Calculated properties

Calculations on Cd1 S1 Se1 Sn1 (space group Pm) with rev-vdW-DF2 yield an average distance from the Cd site to its 3 nearest neighbors of 2.757 angstrom.